Computed values

We ran PBEsol on a (0 0 1)-oriented surface of orthorhombic Ti3CN2 (Immm) (9.0 Å film) and found that its average nearest-neighbor distance is 2.053 Å, its distance between the top and bottom atomic planes of the slab is 7.394 Å and its min. internuclear distance is 2.008 Å.
When the (11-20) surface of PdAu (R-3m) (10.1 Å film) is calculated with EAM (force field), the γ_surf is 1.4 J m-2.
We ran LDA on a neutral As-on-Al antisite in AlBAs2 (R3m) (28-atom cell) and found that its calculated widest band gap in the vicinity of the Fermi level is 0.246 eV and its calculated electronic gap between occupied and empty levels is 0.186 eV.
When rhombohedral CaInAlO4 (calcium indium aluminum oxide) (R3m) is calculated with MACE-MPA-0 (machine-learned potential), the frequency of the lowest Γ-point optical mode (negative values denote imaginary frequencies) is 89.62 cm^-1.
When a neutral Sb vacancy in trigonal Ga3SbAs2 (P3m1) (24-atom cell) is calculated with HSE06 (remark: doubtful: the step to a band edge, which was taken from another method's bands, may not hold here), the calculated electronic gap between occupied and empty levels is 0.000 eV.
We ran PBEsol on an Al substitutional on Zn in rhombohedral ZnZrO3 (zinc zirconium oxide) (R3c) (1 in 8) and found that its lattice constant a is 5.301 Å, its c-axis length is 14.31 Å, its mean dopant–neighbour distance over the 3 closest atoms is 1.876 Å and its relative change in volume per atom is -0.006 %.
We ran PBEsol on spinel SiGe2N4 and found that its formation energy is -0.4 eV atom⁻¹.
We ran PET-OMAD-S (machine-learned potential) on orthorhombic Al5P4As (Imm2) and found that its frequency of the lowest Γ-point optical mode (negative values denote imaginary frequencies) is 83.79 cm^-1.
We ran LDA on a B substitutional on Si (site 2 of 2) in monoclinic Ge3Si3N8 (C2) (1 in 6) (remark: doubtful: the moment doesn't fit the electron count, so bands are partly filled on this k-mesh) and found that its calculated widest band gap in the vicinity of the Fermi level is 3.077 eV and its calculated electronic gap between occupied and empty levels is 0.000 eV.
When a Bi substitutional on Si in A15 Ta3Si (12.5% Bi) is calculated with SCAN (remark: doubtful), the average DOS within approximately ±0.4 eV of the Fermi level is 0.793 states/eV per atom.
We ran PBE+D3(BJ) on a 2D slab of orthorhombic BaZrTe6 (barium zirconium telluride) (Amm2) (1 layer) (remark: doubtful) and found that its electron work function is 4.4 eV.
We ran r2SCAN on a (1 0 0)-oriented surface of orthorhombic CrAs (chromium arsenide) (Pnma) (8.4 Å film) (remark: doubtful: the cells may differ in a second way, such as a distortion that only some of them made, so their differences needn't come from the stated change) and found that its net magnetic moment μ is 1.5 μB/atom.